Calculated properties

1. rhombohedral NaSn2Sb2 (R-3m, no. 166): r2SCAN+rVV10 DOS at the Fermi level 0.45 per eV per atom